First-principles data

Q: What does HSE06-D3(BJ)//r2SCAN+rVV10 give for the reaction Ta-O-H* + SiH3(NiPr2) → Ta-O-SiH3* + HNiPr2 (next cycle's ligand exchange; following O-H* + TaCl5 → O-TaCl4* + HCl and then O-TaCl4* + H2O → O-TaCl3(OH)* + HCl and then O-TaCl3(OH)* + H2O → O-TaCl2(OH)2* + HCl and then O-TaCl2(OH)2* + H2O → O-TaCl(OH)3* + HCl and then O-TaCl(OH)3* + H2O → O-Ta(OH)4* + HCl; the grafted Ta is bonded to one O and one OH of the surface) on SiO2(101) (α-cristobalite, 4.9 single silanols/nm²) (1.63 nm² cell) (remark: not checked against measurements)?
A: The energy of adsorption of the unreacted species (exothermic taken as negative) is -0.98 eV, the reaction energy with reactants and products at infinite separation is -0.89 eV, the ΔE_rxn from separated reactants to products still adsorbed on the surface is -1.45 eV and the desorption energy of the gas-phase product is 0.56 eV.